Computed values

Li3MgTcO6 (C2, No. 5); r2SCAN+rVV10; formation energy -2.05 eV per atom
Pb4PtZr3O12 (R3c, No. 161); r2SCAN; formation energy -2.24 eV per atom
Zr2MoRh (Fm-3m, No. 225); r2SCAN+rVV10; formation energy -0.45 eV per atom
Np2Ni3As4 (Pm, No. 6); r2SCAN; formation energy -0.80 eV per atom
wurtzite AlP; r2SCAN+rVV10; formation energy -0.72 eV per atom [measured: AlP (F-43m): formation enthalpy -0.8628 eV/atom (single crystal, 298 K)]
NiCuZn (Cmmm, No. 65); r2SCAN; formation energy -0.14 eV per atom
EuTmCuS3 (Cmcm, No. 63); r2SCAN; formation energy -1.94 eV per atom
D023-ZrGa3; r2SCAN; formation energy -0.52 eV per atom
Pt3In2 (R-3m, No. 166); r2SCAN; formation energy -0.57 eV per atom
ZnBeS2 (R3m, No. 160); r2SCAN+rVV10; formation energy -1.06 eV per atom
Cr2Fe3GaGe (Cmmm, No. 65); r2SCAN; formation energy 0.02 eV per atom
Cs2Pd3Hg4Pb (R-3m, No. 166), no spin; r2SCAN; formation energy -0.28 eV per atom
Rb2ZrO2S (Cmcm, No. 63); r2SCAN; formation energy -2.43 eV per atom
lambda-LaBO3; r2SCAN+rVV10; formation energy -3.39 eV per atom
HgInGaS4 (I-4); r2SCAN; formation energy -0.64 eV per atom
B2 NiAl (Pm-3m, No. 221); r2SCAN; formation energy -0.68 eV per atom [measured: formation enthalpy -118.5 kJ/mol (298 K)]
KNb3O3 (Pm-3m, No. 221); r2SCAN; formation energy -1.28 eV per atom
Th3ZrO8 (Pm-3m); r2SCAN; formation energy -3.99 eV per atom
Li3TaMoN4 (R3m); r2SCAN; formation energy -0.91 eV per atom
Yb2Pd2Cd (P4/mbm, No. 127); r2SCAN; formation energy -0.75 eV per atom
KBa4B3N6 (Im-3m, No. 229); r2SCAN; formation energy -1.15 eV per atom
NiPtGe (P-62m, No. 189); r2SCAN; formation energy -0.34 eV per atom
CsTlO (C2/m, No. 12); r2SCAN+rVV10; formation energy -1.13 eV per atom
YSbTe (I4/mmm, No. 139); r2SCAN+rVV10; formation energy -1.29 eV per atom
Pt2O3F2 (I41, No. 80), no spin; r2SCAN; formation energy -0.85 eV per atom
Bi9Zn2Br9 (P321, No. 150); r2SCAN; formation energy -0.51 eV per atom
CsIr2B2 (I4/mmm, No. 139); r2SCAN; formation energy -0.30 eV per atom
BaHgO2 (R-3m); r2SCAN+rVV10; formation energy -1.79 eV per atom
KRh2P2 (I4/mmm); PBE; formation energy -0.76 eV per atom
Li2CeP2 (P-3m1, No. 164); r2SCAN; formation energy -1.15 eV per atom
PrAlH6 (R-3m); r2SCAN; formation energy -0.38 eV per atom
Y2RhPt (Fm-3m, No. 225); r2SCAN; formation energy -1.07 eV per atom